DFT results

Compound; Space group; System; Functional; Result
tetragonal AuPt₂Mg₃; No. 123; neutral Pt vacancy, cell size N_atoms = 54; DFT-PBEsol; electronic density of states near the Fermi level (within about 0.4 eV) 0.264 states/eV per atom
IrCoPt; I4mm; Ni substituting for Ir, 1 in 18; DFT-PBEsol; energy of substitution -0.13 eV
orthorhombic CdBaS₂; No. 62; Tl incorporated on the Cd sublattice, 1/8 substitution; DFT-PBEsol; "length of lattice vector a 7.197 angstrom; unit-cell edge length b 4.171 angstrom; c-axis length 13.86 angstrom; mean distance between the dopant and its 5 nearest neighbours 2.820 angstrom; volumetric strain based on volume per atom 1.360 %"
orthorhombic Ga₃AlPt₄Mg₂; No. 42; -; DFT-r2SCAN; atomic volume 16.7 Å^3/atom